Simulation summary

Q: What does CCSD(T)//ωB97X-D3(BJ) give for the gas-phase dissociation Te(iPr)F → TeF + iPr (remark: not checked against measurements)?
A: The D_0 is 2.18 eV.

Q: What does HSE06 on r2SCAN+rVV10 geometries give for wurtzite ZnO with Mg on 16.7% of the cation sites ((0001) film at -2% biaxial strain, one quasi-random Zn40Mg8O48 cell) (remark: this method missed its lab check)?
A: The computed energy gap (counting any defect levels) is 2.94 eV.